- the aqueous equilibrium [Sc(H3SiO4)(H2O)5]²⁺ ⇌ [Sc(H3SiO4)(OH)(H2O)4]⁺ + H⁺, ligand, in any protonation state: silicate: PBE0-D3(BJ)/SMD//B3LYP-D4 with 12 explicit outer waters (remark: the same calculation in ωB97M-V/SMD missed its lab check; the method's mean absolute error on like measurements is 2.2 log units) pKa value at 25 °C 1.0
- [Zr(C2H3O2)2(OH)2(H2O)] = [Zr(C2H3O2)2(OH)3]⁻ + H⁺ in aqueous solution, ligand, in any protonation state: acetate: PBE0-D3(BJ)/SMD//B3LYP-D4 with no outer waters and a literature proton hydration energy (remark: the same calculation in ωB97M-V/SMD missed its lab check; the method's mean absolute error on like measurements is 4.1 log units) pKa value at 25 °C 7.3
- the aqueous equilibrium [Fe(C6H5O7)(H2O)3]⁻ ⇌ [Fe(C6H5O7)(OH)(H2O)2]²⁻ + H⁺, ligand, in any protonation state: citrate: ωB97M-V/SMD//B3LYP-D4 with 12 explicit outer waters (remark: this method missed its lab check; the method's mean absolute error on like measurements is 1.6 log units) pKa value at 25 °C 10.2, standard Gibbs free energy change for the reaction at 25 °C 58.0 kJ/mol
- [Rh(NH3)(H2O)5]³⁺(aq) ⇌ [Rh(NH3)(OH)(H2O)4]²⁺(aq) + H⁺(aq): ωB97M-V/SMD//B3LYP-D4 with 12 explicit outer waters plus a DLPNO-CCSD(T) correction found without them (remark: the same calculation in ωB97M-V/SMD missed its lab check; the method's mean absolute error on like measurements is 1.9 log units) pKa value at 25 °C -0.7
- aqueous-phase deprotonation step [Zr(C3H2O4)2(H2O)4] → [Zr(C3H2O4)2(OH)(H2O)2]⁻ + H2O + H⁺, ligand, in any protonation state: malonate: ωB97M-V/SMD//B3LYP-D4 with no outer waters and a literature proton hydration energy (remark: this method missed its lab check; the method's mean absolute error on like measurements is 4.1 log units) pKa value at 25 °C -2.4, standard Gibbs free energy change for the reaction at 25 °C -13.5 kJ/mol
- aqueous-phase deprotonation step [WOF(OH)2(H2O)2] → [WOF(OH)3]⁻ + H2O + H⁺: ωB97M-V/SMD//B3LYP-D4 with 12 explicit outer waters (remark: this method missed its lab check; the method's mean absolute error on like measurements is 1.6 log units) pKa value at 25 °C 6.1, standard Gibbs free energy change for the reaction at 25 °C 35.1 kJ/mol
- reaction [Ru(C2H8N2)(H2O)4]²⁺ ⇌ [Ru(C2H8N2)(OH)(H2O)3]⁺ + H⁺ in aqueous solution, ligand, in any protonation state: ethylenediamine: ωB97M-V/SMD//B3LYP-D4 with no outer waters and a literature proton hydration energy (remark: this method missed its lab check; the method's mean absolute error on like measurements is 4.1 log units) pKa value at 25 °C 10.2, standard Gibbs free energy change for the reaction at 25 °C 58.0 kJ/mol
- dissociation of [Zn(CH2N5)2(H2O)4] into [Zn(CH2N5)2(OH)(H2O)]⁻, H⁺ and 2 H2O in water, ligand, in any protonation state: 5-aminotetrazolate: ωB97M-V/C-PCM//B3LYP-D4 with no outer waters and a literature proton hydration energy (remark: the same calculation in ωB97M-V/SMD missed its lab check) pKa value at 25 °C 5.7
- aqueous-phase deprotonation step [FeCl3(H2O)3] → [FeCl3(OH)(H2O)]⁻ + H2O + H⁺: PBE0-D3(BJ)/SMD//B3LYP-D4 with no outer waters and a literature proton hydration energy (remark: the same calculation in ωB97M-V/SMD missed its lab check; the method's mean absolute error on like measurements is 4.1 log units) pKa value at 25 °C 2.5
- aqueous ionization of [Pt(C3H3O4)(H2O)3]⁺ to [Pt(C3H2O4)(H2O)2] and H⁺ accompanied by H2O loss, ligand, in any protonation state: malonate: ωB97M-V/C-PCM//B3LYP-D4 with no outer waters and a literature proton hydration energy (remark: the same calculation in ωB97M-V/SMD missed its lab check; a structure keeps a stray imaginary mode) pKa value at 25 °C -7.4
- equilibrium between [GeF(H2O)2]⁺ + H2O and [GeF(OH)(H2O)2] + H⁺ in water: ωB97M-V/SMD//B3LYP-D4 with no outer waters and a literature proton hydration energy (remark: this method missed its lab check; the method's mean absolute error on like measurements is 4.1 log units) pKa value at 25 °C -3.0, standard Gibbs free energy change for the reaction at 25 °C -16.9 kJ/mol
- ionization equilibrium [TeO(C2H4NO2)(OH)4]⁻ ⇌ H⁺ + [TeO2(C2H4NO2)(OH)3]²⁻ in water, ligand, in any protonation state: glycinate: PBE0-D3(BJ)/SMD//B3LYP-D4 with 12 explicit outer waters (remark: the same calculation in ωB97M-V/SMD missed its lab check; the method's mean absolute error on like measurements is 2.2 log units) pKa value at 25 °C 7.9
- reaction [Co(C5H7O2)(H2O)4]²⁺ ⇌ [Co(C5H7O2)(OH)(H2O)3]⁺ + H⁺ in aqueous solution, ligand, in any protonation state: acetylacetonate: ωB97M-V/C-PCM//B3LYP-D4 with no outer waters and a literature proton hydration energy (remark: the same calculation in ωB97M-V/SMD missed its lab check) pKa value at 25 °C -5.1
- aqueous-phase conversion of [Co(SO4)(H2O)5]⁺ to [Co(SO4)(OH)(H2O)4] with release of H⁺, ligand, in any protonation state: sulfate: r2SCAN-D4/SMD//B3LYP-D4 with no outer waters and a literature proton hydration energy (remark: the same calculation in ωB97M-V/SMD missed its lab check; the method's mean absolute error on like measurements is 4.0 log units) pKa value at 25 °C -1.3
- formation of [Zn(C3H4N2)2(OH)(H2O)2]⁺(aq) from [Zn(C3H4N2)2(H2O)4]²⁺(aq) with release of H⁺ and H2O into solution, ligand, in any protonation state: pyrazole: PBE0-D3(BJ)/SMD//B3LYP-D4 with 12 explicit outer waters (remark: the same calculation in ωB97M-V/SMD missed its lab check; the method's mean absolute error on like measurements is 2.2 log units) pKa value at 25 °C 4.5
- formation of [Ce(C2O4)2(OH)(H2O)4]²⁻ and H⁺ from [Ce(C2O4)2(H2O)4]⁻ and H2O in water, ligand, in any protonation state: oxalate: ωB97M-V/SMD//B3LYP-D4 with 12 explicit outer waters (remark: this method missed its lab check; the method's mean absolute error on like measurements is 1.6 log units) pKa value at 25 °C 12.1, standard Gibbs free energy change for the reaction at 25 °C 68.9 kJ/mol